* Sc2PtGa (space group P4/mmm): r2SCAN meta-GGA cell volume per atom 18.2 Å3/atom
* C5H4N2O2 (space group P2_1/m, #11), uniaxial [010] strain of -1%: r2SCAN+D3(BJ) computed direct gap Eg,dir 3.115 eV
* Pt2FeCr (space group C2/m, #12): TM (remark: doubtful: it includes the strain energy of another functional's geometry) relative energy vs. Pmm2 ordering 7.585 meV atom⁻¹
* Zr2Hf2Se7Te (space group Cm, #8), external pressure of 1.5 GPa: rVV10 DOS near EF (about ±0.4 eV) 0.184 states/eV per atom
* Mo2HfSe2Te4 (space group P3m1, #156): PBEsol+DMFT computed energy band gap 0.00 eV
* Ni6PdPtSi4 (space group Pm, #6): HSE06 hybrid DFT DOS near EF (about ±0.4 eV) 0.250 states/eV per atom
* YNi4Si6 (space group I-42m), on the lattice of YRu4Si6: HSE12s computed energy band gap 0.00 eV
* W2NbS3Se3 (space group P3m1, #156): DFT-LDA (remark: doubtful: it includes the strain energy of another functional's geometry) formation energy per atom -0.88 eV/atom
* ZrHf2SiO8 (space group Cmm2, #35): r2SCAN meta-GGA formation energy per atom -3.50 eV/atom
* PtMo3S7Te (space group Pm, #6): rev-vdW-DF2 DOS near EF (about ±0.4 eV) 0.168 states/eV per atom
* Mn11VB2C2 (space group Amm2, #38): DFT (PBE) formation energy per atom -0.17 eV/atom
* Au4Mn (space group C2/m, #12): r2SCAN meta-GGA (remark: not the ground state; doubtful: it includes the strain energy of another functional's geometry) formation energy per atom -0.15 eV/atom
* OsS2I12 (space group C2/m, #12): r2SCAN+rVV10 (remark: doubtful: the gap is so narrow that the bands may be inverted) orientationally averaged effective hole mass (harmonic average) 1.043 m_0
* SnFe3 (space group P6_3/mmc, #194), +0.5% equibiaxial strain in (10-10): TM computed energy band gap 0.00 eV
* Fe3Si2 (space group R-3m, #166), -2.25% biaxial (0001) strain at constant perpendicular cell length: r2SCAN meta-GGA magnetic moment 1.18 μB/atom
* TiW2S5Te (space group Cm, #8), +0.5% equibiaxial strain in (001): HSE06+D3 computed direct gap Eg,dir 0.877 eV, strain energy per atom 0.249 meV atom⁻¹, mean in-plane stress (negative in compression) 0.571 GPa
* Ga2Gd (space group P6/mmm, #191): DFT (PBEsol) computed energy band gap 0.00 eV
* In2GaS (space group Cmcm), -3% biaxial strain in the (010) plane: DFT (PBEsol) computed energy band gap 0.00 eV
* In2CaO4 (space group I4/mmm, #139): r2SCAN meta-GGA electron effective mass m* 0.23 m_0
* Pd2Si (space group P6_3/mmc, #194), external pressure of 15 GPa: r2SCAN meta-GGA DOS near EF (about ±0.2 eV) 0.383 states/eV per atom
* Mn3Ge (space group Pm-3m, #221), ε = +3% along [001], all other strain components zero: DFT-LDA magnetic moment 1.21 μB/atom; vs experimental value: unstrained Mn3Ge (D0_22, I4/mmm): saturation moment per atom 0.23 μB (298 K, composition Mn3.4Ge)
* Pb5S2SeTe2 (space group I4mm, #107): WC (remark: doubtful: it includes the strain energy of another functional's geometry) formation energy per atom -0.41 eV/atom
* TiCaGe2O7 (space group C2, #5), -1% equibiaxial strain in (001): HSE06 hybrid DFT computed energy band gap 5.02 eV
* GeFBr (space group C2/m, #12): DD-PBE0 computed direct gap Eg,dir 4.355 eV